r²SCAN predicts that ordered Ta0.5Nb0.5O2 [P21] has a calculated bandgap energy of 0.39 eV.